DFT results

With transition-state theory on r2SCAN+rVV10, we obtain for the reaction C6H6N* + H2 → aniline + H* at a full inhibitor layer of aniline (bound by aniline + OH* → C6H6N* + H2O; 2.3 per nm²) on hydroxylated monoclinic ZrO2(-111) with 4.5 bridging OH nm⁻² (cell footprint 1.33 nm², gas pressure set to 10 Pa) (remark: this method missed its lab check on layers' densities and losses; with estimated vibrations) a lg(r_net / s⁻¹) per site, competing pathways excluded, T = 150 °C of -14.1, a lg(r_net / s⁻¹) per site, competing pathways excluded, T = 250 °C of -9.9, a lg(r_net / s⁻¹) per site, competing pathways excluded, T = 350 °C of -7.1 and a lg(r_net / s⁻¹) per site, competing pathways excluded, T = 450 °C of -5.1.

With transition-state theory on rev-vdW-DF2//r2SCAN+rVV10, we obtain for the reaction O-H* + Hf(OtBu)4 → O-Hf(OtBu)3* + tBuOH (Hf(OtBu)4 = tetrakis(tert-butoxo)hafnium) at a full inhibitor layer of bis(dimethylamino)dimethylsilane (bound by SiMe2(NMe2)2 + H* → SiC4H12N* + C2H7N; 2.1 per nm²) on a-SiO2 slab with 4.1 surface OH per nm² (cell footprint 1.45 nm², gas pressure set to 10 Pa) (remark: not checked against measurements; crowded by its periodic images; one patch of a glass that a learned potential made; the slab has a lower form; with estimated vibrations) a lg(r_net / s⁻¹) per site, competing pathways excluded, T = 150 °C of -18.6, a lg(r_net / s⁻¹) per site, competing pathways excluded, T = 250 °C of -16.2 and a lg(r_net / s⁻¹) per site, competing pathways excluded, T = 350 °C of -14.6.

With transition-state theory on optB88-vdW//r2SCAN+rVV10, we obtain for the reaction HfCp2Me2 → Hf(C5H5)2Me* + Me* (HfCp2Me2 = bis(cyclopentadienyl)dimethylhafnium) at a full inhibitor layer of bis(dimethylamino)dimethylsilane (bound by SiMe2(NMe2)2 → SiC4H12N* + C2H6N*; 1.3 per nm²), less one molecule per cell, on pristine W(110) (cell footprint 1.48 nm², gas pressure set to 10 Pa) (remark: not checked against measurements; the product can fall back, so it assumes a further step that takes 1 s; with estimated vibrations) a lg(r_net / s⁻¹) per site, competing pathways excluded, T = 150 °C of -7.6, a lg(r_net / s⁻¹) per site, competing pathways excluded, T = 250 °C of -6.5 and a lg(r_net / s⁻¹) per site, competing pathways excluded, T = 350 °C of -7.9.

With transition-state theory on rev-vdW-DF2//r2SCAN+rVV10, we obtain for the reaction Ru(chd)(CO)3 → Ru(chd)(CO)2* + CO* (Ru(chd)(CO)3 = tricarbonyl(1,3-cyclohexadiene)ruthenium) on pristine Cu(111) (cell footprint 0.88 nm², gas pressure set to 10 Pa) (remark: this method missed its lab check on sticking probabilities; a lower, reacted state exists; the product can fall back, so it assumes a further step that takes 1 s; with estimated vibrations) a lg(r_net / s⁻¹) per site, competing pathways excluded, T = 150 °C of 1.0, a lg(r_net / s⁻¹) per site, competing pathways excluded, T = 250 °C of -1.6, a lg(r_net / s⁻¹) per site, competing pathways excluded, T = 350 °C of -3.4 and a lg(r_net / s⁻¹) per site, competing pathways excluded, T = 450 °C of -4.6.

Calculations on the reaction [C2H6N]* + MoCl5 → Cl* + [C2H6N]MoCl4* at a full inhibitor layer of (dimethylamino)trimethylsilane (bound by SiMe3(NMe2) → SiC3H9* + C2H6N*; 0.8 per nm²) on pristine amorphous HfO2 (cell footprint 1.19 nm², gas pressure set to 10 Pa) with transition-state theory on rev-vdW-DF2//r2SCAN+rVV10 (remark: not checked against measurements; from a constrained structure, not a true saddle; one patch of a glass that a learned potential made; the true top may be higher; with estimated vibrations) yield a lg(r_net / s⁻¹) per site, competing pathways excluded, T = 250 °C of -4.0, a lg(r_net / s⁻¹) per site, competing pathways excluded, T = 400 °C of -0.2 and a lg(r_net / s⁻¹) per site, competing pathways excluded, T = 550 °C of 1.2.

Calculations on the reaction HfCp(OMe)3 → C8H13HfO3* + H* (by C-H scission; HfCp(OMe)3 = (cyclopentadienyl)trimethoxohafnium) on pristine Mo(110) (cell footprint 1.12 nm², gas pressure set to 10 Pa) with transition-state theory on optB88-vdW//r2SCAN+rVV10 (remark: r2SCAN+rVV10 missed its lab check on sticking probabilities) yield a lg(r_net / s⁻¹) per site, competing pathways excluded, T = 150 °C of 4.1, a lg(r_net / s⁻¹) per site, competing pathways excluded, T = 250 °C of 4.1, a lg(r_net / s⁻¹) per site, competing pathways excluded, T = 350 °C of 4.1 and a lg(r_net / s⁻¹) per site, competing pathways excluded, T = 450 °C of 4.0.

With transition-state theory on optB88-vdW//r2SCAN+rVV10, we obtain for the reaction RuO4 → RuO3* + O* at a full inhibitor layer of iodoethane (bound by EtI → C2H4* + I* + ½ H2; 2.5 per nm²), less one molecule per cell, on pristine Ru(0001) (cell footprint 1.57 nm², gas pressure set to 10 Pa) (remark: not checked against measurements; its electronic state is in doubt; with estimated vibrations) a lg(r_net / s⁻¹) per site, competing pathways excluded, T = 150 °C of 4.3, a lg(r_net / s⁻¹) per site, competing pathways excluded, T = 250 °C of 4.3 and a lg(r_net / s⁻¹) per site, competing pathways excluded, T = 350 °C of 4.2.

With transition-state theory on r2SCAN+rVV10, we obtain for the reaction C6H5FN* + H* → FC6H4NH2 at a full inhibitor layer of FC6H4NH2 (bound by FC6H4NH2 + OH* → C6H5NF* + H2O; 3.6 per nm²) on a-Al2O3 slab with 7.2 surface OH per nm² (1.11 nm² supercell) (remark: this method missed its lab check on layers' densities and losses; one patch of a glass that a learned potential made; the loss may only thin the layer; the slab has a lower form) a lg(r_net / s⁻¹) per site, competing pathways excluded, T = 150 °C of 3.6, a lg(r_net / s⁻¹) per site, competing pathways excluded, T = 250 °C of 5.7, a lg(r_net / s⁻¹) per site, competing pathways excluded, T = 350 °C of 6.9 and a lg(r_net / s⁻¹) per site, competing pathways excluded, T = 450 °C of 7.7.

Calculations on the reaction Si-H* + SiH3Cl → Si-SiH3* + HCl on H-terminated Si(100)-(2×1), one H per surface dimer atom (cell footprint 1.18 nm², gas pressure set to 10 Pa) with transition-state theory on optB88-vdW//r2SCAN+rVV10 (remark: r2SCAN+rVV10 missed its lab check on sticking probabilities; with estimated vibrations) yield a lg(r_net / s⁻¹) per site, competing pathways excluded, T = 150 °C of -15.6, a lg(r_net / s⁻¹) per site, competing pathways excluded, T = 250 °C of -12.3, a lg(r_net / s⁻¹) per site, competing pathways excluded, T = 350 °C of -10.0 and a lg(r_net / s⁻¹) per site, competing pathways excluded, T = 450 °C of -8.4.

Calculations on the reaction RuCp2 → C10H9Ru* + H* (by C-H scission, on the surface's metal atoms; RuCp2 = bis(cyclopentadienyl)ruthenium) at a full inhibitor layer of aniline (bound by aniline → C6H6N* + ½ H2; 4.5 per nm²) on TiN (100), bare (cell footprint 1.78 nm², gas pressure set to 10 Pa) with transition-state theory on rev-vdW-DF2//r2SCAN+rVV10 (remark: not checked against measurements; from a constrained structure, not a true saddle; its electronic state is in doubt; the final products' energy is unknown; with estimated vibrations) yield a lg(r_net / s⁻¹) per site, competing pathways excluded, T = 150 °C of -39.4, a lg(r_net / s⁻¹) per site, competing pathways excluded, T = 250 °C of -31.8 and a lg(r_net / s⁻¹) per site, competing pathways excluded, T = 350 °C of -26.6.

With transition-state theory on r2SCAN+rVV10, we obtain for the reaction N-H* + Hf(NMe2)4 → N-Hf(NMe2)3* + HNMe2 (Hf(NMe2)4 = tetrakis(dimethylamido)hafnium) at a full inhibitor layer of butyltrihydroxysilane (bound by Si(nBu)(OH)3 + NH2* → SiC4H11O3* + NH3; 3.4 per nm²) on amorphous Si3N4 film surface with NH2 and NH site densities of 4.3 and 4.3 nm⁻², respectively (cell footprint 1.16 nm², gas pressure set to 10 Pa) (remark: not checked against measurements; from a constrained structure, not a true saddle; its edge-sharing tetrahedra may be unusually reactive; one patch of a glass that a learned potential made; the final products' energy is unknown; the slab has a lower form; with estimated vibrations) a lg(r_net / s⁻¹) per site, competing pathways excluded, T = 150 °C of -77.9, a lg(r_net / s⁻¹) per site, competing pathways excluded, T = 250 °C of -64.3 and a lg(r_net / s⁻¹) per site, competing pathways excluded, T = 350 °C of -55.0.

Calculations on the reaction C5H13O3Si* + H2 → C5H14O3Si + H* at a full inhibitor layer of trimethoxy(propyl)silane (bound by Si(nPr)(OMe)3 + H* → SiC5H13O2* + CH4O; 2.0 per nm²) on a-TiO2 slab with 4.1 surface OH per nm² (cell footprint 1.46 nm², gas pressure set to 10 Pa) with transition-state theory on rev-vdW-DF2//r2SCAN+rVV10 (remark: r2SCAN+rVV10 missed its lab check on layers' densities and losses; one patch of a glass that a learned potential made; the loss may only thin the layer; with estimated vibrations) yield a lg(r_net / s⁻¹) per site, competing pathways excluded, T = 150 °C of -20.4, a lg(r_net / s⁻¹) per site, competing pathways excluded, T = 250 °C of -16.0, a lg(r_net / s⁻¹) per site, competing pathways excluded, T = 350 °C of -13.1 and a lg(r_net / s⁻¹) per site, competing pathways excluded, T = 450 °C of -11.0.